Simulation summary

We ran r²SCAN+rVV10 on RbHoSe<sub>2</sub>(10-11) [R-3m] on TiS<sub>3</sub>(001) [P2<sub>1</sub>/m] and found that its work of separation is 0.26 J/m², its shortest distance across is 3.41 Å and its interface dipole is -0.95 eV. We ran HSE06 + spin-orbit coupling on a Ge/Si<sub>0.5625</sub>Ge<sub>0.3125</sub>Sn<sub>0.125</sub> heterostructure, (001) orientation, at the in-plane lattice constant of Si<sub>0.25</sub>Ge<sub>0.75</sub> and found that its electron barrier from the first layer into the second is -0.189 eV, its hole barrier from the first layer into the second is 0.300 eV, its calculated first layer's gap is 0.704 eV and its calculated second layer's gap is 0.814 eV. When TiRu(100) [Pm-3m] on Ca<sub>4</sub>Bi<sub>2</sub>O(001) [I4/mmm] is calculated with r²SCAN+rVV10, the shortest distance across is 2.60 Å and the interface dipole is 0.84 eV. We ran r²SCAN+rVV10 on Ba<sub>2</sub>ZnN<sub>2</sub>(110) [I4/mmm] on CuScS<sub>2</sub>(11-20) [P3m1] and found that its work of separation is 1.36 J/m², its shortest distance across is 2.02 Å and its interface dipole is -2.04 eV. We ran r²SCAN+rVV10 with HSE06 band edges on the Nb<sub>3</sub>Sn(110) [Pm-3n]/InAs(110) [F-43m] contact (remark: this method failed a lab check: a barrier's change between two metals on one substrate) and found that its electron barrier is -0.06 eV and its hole barrier is 0.35 eV. When AuAl<sub>2</sub> deposited on Ge(001) is calculated with r²SCAN with HSE06 band edges (remark: this method failed its lab check), the electron barrier is 0.69 eV and the hole barrier is -0.04 eV. We ran HSE06 hybrid DFT on Sb substituting for Si at the C49-TiSi<sub>2</sub>(021)/Si(110) interface (1.19×10¹⁴ cm⁻²) (remark: an idealized interface; the same calculation in r2SCAN failed its lab check) and found that its electron barrier is 0.41 eV and its hole barrier is 0.74 eV. We ran HSE06 hybrid DFT on CdSnP<sub>2</sub>(100) [I-42d] grown on CdS(100) [F-43m], fit 2 (remark: not checked against measurements) and found that its valence offset (film less substrate) is 1.39 eV and its conduction offset (film less substrate) is 0.48 eV. We ran a dielectric-dependent hybrid + spin-orbit coupling on a KNbO<sub>3</sub>/BaSn<sub>x</sub>Ti<sub>1−x</sub>O<sub>3</sub> (x = 0.75) heterostructure, (001) orientation, at the in-plane lattice constant of BaSn<sub>0.75</sub>Ti<sub>0.25</sub>O<sub>3</sub> and found that its hole barrier from the first layer into the second is 0.620 eV, its calculated first layer's gap is 2.700 eV and its calculated second layer's gap is 4.315 eV. When Y<sub>2</sub>O<sub>3</sub>(110) [Ia-3] on Rb<sub>2</sub>TeCl<sub>6</sub>(110) [Fm-3m] is calculated with r²SCAN+rVV10, the work of separation is 0.38 J/m², the shortest distance across is 2.68 Å and the interface dipole is -0.65 eV. We ran r²SCAN+rVV10 with dielectric-dependent hybrid r²SCAN band edges on MgSiAs<sub>2</sub>(001) [I-42d] grown on CdSnP<sub>2</sub>(100) [I-42d] (remark: not checked against measurements) and found that its valence offset (film less substrate) is -0.07 eV and its conduction offset (film less substrate) is 0.62 eV. We ran r²SCAN+rVV10 on the interface between In(101) and β-YF3-structured YF<sub>3</sub>(111) (remark: this method failed a lab check: a work of adhesion's change between two substrates) and found that its work of separation is 0.39 J/m², its work of adhesion (at most twice the metal's surface energy) is 0.39 J/m² and its contact angle is 105 degrees. We ran r2SCAN meta-GGA on Ni<sub>2</sub>B deposited on β-Ga<sub>2</sub>O<sub>3</sub>(001) and found that its interface energy is 1.95 J/m². When MgGeAs<sub>2</sub>(001) [I-42d] on Ba<sub>2</sub>PdF<sub>6</sub>(100) [Cmce] is calculated with r²SCAN+rVV10, the work of separation is 1.21 J/m², the shortest distance across is 1.91 Å and the interface dipole is 1.01 eV. We ran HSE06 + spin-orbit coupling on an Al<sub>0.5</sub>Ga<sub>0.5</sub>As<sub>0.0625</sub>P<sub>0.9375</sub>/In<sub>0.3125</sub>Al<sub>0.5</sub>Ga<sub>0.1875</sub>As heterostructure, (001) orientation, at the in-plane lattice constant of GaAs and found that its electron barrier from the first layer into the second is 0.246 eV, its hole barrier from the first layer into the second is -0.391 eV, its calculated first layer's gap is 1.804 eV and its calculated second layer's gap is 1.659 eV. When a bilayer with BiI<sub>3</sub> on top of In2Se3-tet is calculated with r²SCAN+rVV10, the binding energy is 10.13 meV/Å², the spacing is 3.653 Å and the interface dipole is -0.02 eV. We ran r²SCAN+rVV10 with HSE06 band edges on the La<sub>2</sub>BiO<sub>2</sub>(103) [I4/mmm]/CuAlTe<sub>2</sub>(110) [I-42d] contact (remark: this method failed a lab check: a barrier's change between two metals on one substrate) and found that its electron barrier is 1.47 eV and its hole barrier is 0.64 eV. We ran r²SCAN with HSE06 band edges on a crystalline TaTc electrode on amorphous HfO<sub>2</sub>, with 4.5 O/nm² at the interface (remark: a learned potential made the glass; doubtful) and found that its hole barrier is 3.814 eV. When Mo<sub>2</sub>C(010) [Pbcn] on HfZrO<sub>4</sub>(101) [P-1] [baddeleyite (-101)] is calculated with r²SCAN+rVV10, the shortest distance across is 2.00 Å and the interface dipole is 1.27 eV. When Hf<sub>3</sub>Si<sub>2</sub>(100) [P4/mbm] on CaCN<sub>2</sub>(01-12) [R-3m] is calculated with r²SCAN+rVV10, the shortest distance across is 2.18 Å and the interface dipole is 0.99 eV. When Hg0.625Cd0.375S/CdS0.9375Te0.0625 on InP(001) is calculated with HSE06 + spin-orbit coupling, the electron barrier from the first layer into the second is 0.728 eV, the hole barrier from the first layer into the second is 0.136 eV, the calculated first layer's gap is 0.926 eV and the calculated second layer's gap is 1.790 eV. When Ru(0001) [P6<sub>3</sub>/mmc] on InS(010) [Pnnm] is calculated with r²SCAN+rVV10, the shortest distance across is 2.31 Å and the interface dipole is -0.11 eV. We ran a dielectric-dependent hybrid + spin-orbit coupling on a K<sub>x</sub>Na<sub>1−x</sub>TaO<sub>3</sub> (x = 0.5)/PbHf<sub>x</sub>Ti<sub>1−x</sub>O<sub>3</sub> (x = 0.5) heterostructure, (001) orientation, at the in-plane lattice constant of PbHf<sub>0.5</sub>Ti<sub>0.5</sub>O<sub>3</sub> and found that its hole barrier from the first layer into the second is -0.912 eV, its calculated first layer's gap is 3.789 eV and its calculated second layer's gap is 3.279 eV. When HgCdO<sub>2</sub>(11-1) [C2/m] on AlGaAs<sub>2</sub>(100) [P-4m2] [zincblende (110)] is calculated with r²SCAN+rVV10, the work of separation is 1.41 J/m², the shortest distance across is 1.75 Å and the interface dipole is -0.64 eV. We ran r2SCAN meta-GGA on a crystalline Nb<sub>3</sub>TaC<sub>4</sub> electrode on amorphous HfO<sub>2</sub>, with 2 O/nm² at the interface (remark: a learned potential made the glass) and found that its work function of the parted electrode is 5.486 eV and its unrelaxed work of separation is 3.492 J/m². We ran r²SCAN+rVV10 on Mo<sub>3</sub>Te<sub>4</sub>(10-11) [R-3] on ZnPtF<sub>6</sub>(01-12) [R-3] and found that its shortest distance across is 2.15 Å and its interface dipole is -1.44 eV. When the Pt<sub>3</sub>Te<sub>4</sub>(0001) [R-3m]/SrCO<sub>3</sub>(001) [Pnma] contact is calculated with r²SCAN+rVV10 with HSE06 band edges (remark: this method failed a lab check: a barrier's change between two metals on one substrate), the electron barrier is 4.90 eV and the hole barrier is 1.50 eV. We ran r²SCAN+rVV10 on Cu<sub>2</sub>HgSiSe<sub>4</sub>(110) [Pmn2<sub>1</sub>] on V<sub>2</sub>O<sub>5</sub>(001) [P2<sub>1</sub>/m] and found that its work of separation is 0.30 J/m², its shortest distance across is 2.64 Å and its interface dipole is -2.41 eV. When the interface between W(110) and B-type pentoxide-structured Nb<sub>2</sub>O<sub>5</sub>(110) is calculated with r²SCAN+rVV10 (remark: this method failed a lab check: a work of adhesion's change between two substrates), the work of separation is 1.77 J/m², the work of adhesion (at most twice the metal's surface energy) is 1.77 J/m² and the contact angle is 123 degrees. We ran HSE06 hybrid DFT on substitutional P on the Si site at the NiSi(100)/Si(111) interface (1.3×10¹⁴ cm⁻²) (remark: an idealized interface; the same calculation in r2SCAN failed its lab check) and found that its electron barrier is 0.37 eV and its hole barrier is 0.78 eV. We ran r²SCAN with HSE06 band edges on RhBi<sub>2</sub> deposited on 3C-SiC(001) (remark: this method failed its lab check) and found that its electron barrier is 0.90 eV and its hole barrier is 1.32 eV. When ZrAl<sub>3</sub> deposited on AlGaN<sub>2</sub>(10-10) is calculated with r²SCAN with HSE06 band edges (remark: this method failed its lab check), the electron barrier is 1.93 eV and the hole barrier is 2.25 eV.